Calculated properties

Within r²SCAN, Ag2CoSnS4 (I-4) (-0.5% biaxial strain in the (001) plane) is found to have a net magnetization of 0.00 μ_B/atom.